Formula; Symmetry; Functional; Molecular N₂ adsorption energy (DFT, r2SCAN) [eV]
rhombohedral Li₂Sr₂Zn₁₅ (0001) surface; R3̄m, No. 166; DFT (r2SCAN); -0.18
triclinic CoPd₇Si₈ (11̄1) surface; P1̄, No. 2; DFT (r2SCAN); -0.37
tetragonal La₃DyC₈ (110) surface; P4/mmm, No. 123; DFT (r2SCAN); -0.34
tetragonal cerium dicarbide (110) surface; -; DFT (r2SCAN); -0.14